Calculated properties

With PBE, we obtain for H2SnMoO6 in R-3 a mean atomic volume of 9.1 Å³ per atom. Calculations on NbWMoSi6 in Fmm2 (-0.8% biaxial strain in the (001) plane) with PET-MAD-S 1.6 (machine-learned potential) yield a mean atomic volume of 13.5 Å³ per atom. With r2SCAN, we obtain for Li2MnO2 in Immm (remark: not the ground state; doubtful: the run may have ended in a false, metastable or unconverged electronic or spin state) a magnetic moment of 0.60 Bohr magnetons per atom. Calculations on WMoS2Te2 in P3m1 (+1.5% (0001) biaxial strain, out-of-plane dimension fixed) with PBE+D3(BJ) (remark: doubtful: the gap is so narrow that the bands may be crossed or inverted) yield a calculated lowest direct band-gap energy E_dir of 1.181 eV. Calculations on FePtPd6 in P4/mmm with MACE-MPA-0 (machine-learned potential) (remark: without LO-TO splitting) yield a maximum zone-center phonon frequency (no LO-TO splitting) of 210 cm^-1. With r2SCAN, we obtain for a free-standing 2D crystal of In2SeS (biaxial strain ε_∥ = +1.2%) a ⟨d_NN⟩ of 2.602 Å, a thickness between the outermost atoms of 5.181 Å, a shortest S nearest-neighbour distance of 2.560 Å and a longest S bond length in the first coordination shell of 2.560 Å. With PBE, we obtain for ScYAlN3 in Imm2 (remark: doubtful) a CBM effective mass of 0.30 m_e. Calculations on In2Ga2N3Sb in P1 with PBE yield a mean atomic volume of 18.5 Å³ per atom. With PBE+D3(BJ), we obtain for Ag2CuSn in Pmm2 a density of states within about 0.2 eV of the Fermi energy of 0.276 states/eV per atom. Calculations on W2SSe3 in C2/m with r2SCAN+D3(BJ) yield a directional harmonic mean hole mass ⟨1/m_h*⟩⁻¹ of 0.797 m_e. Calculations on SrZrO2Te in P4/mmm with r2SCAN+D3(BJ) (remark: without LO-TO splitting) yield a maximum zone-center phonon frequency (no LO-TO splitting) of 331 cm^-1. With rSCAN, we obtain for VNbO4 in P-42_1m (FM state) a density of states within about 0.4 eV of the Fermi energy of 0.202 states/eV per atom, a near-E_F spin polarization of 95.56 % and a maximum spin magnetic moment on a single atom of 1.720 μ_B. Calculations on CdSnTe2 in Cmmm with AM05 (remark: doubtful) yield a density of states within about 0.4 eV of the Fermi energy of 0.217 states/eV per atom. Calculations on spinel LiTi2O4 in Fd-3m (-1.5% biaxial strain in the (001) plane) with AM05 yield a calculated energy gap of 0.00 eV. With r2SCAN, we obtain for a free-standing 2D crystal of MoSSe (biaxial strain ε_∥ = -3%) (remark: without LO-TO splitting) a maximum zone-center phonon frequency (no LO-TO splitting) of 437 cm^-1. Calculations on NbSnS4 in P-6m2 with optB88-vdW yield a density of states within about 0.2 eV of the Fermi energy of 0.672 states/eV per atom.